Calculated properties

According to DFT (r2SCAN), the (In_Ga–Li_Ga) defect complex in α-GaN (charge -2, Cs symmetry, local vibrational mode: the 9th highest of 9, in a phonon gap) has an angle of the motion from the c axis (for the defect's Li) of 7 degrees.